First-principles data

DFT (r2SCAN) run on Ga3 Ni2 Pt1 (Cmmm), element: He finished: average binding energy Eb of He inserted into the lattice voids = -1.42 eV, volume expansion upon He insertion = 8.1 %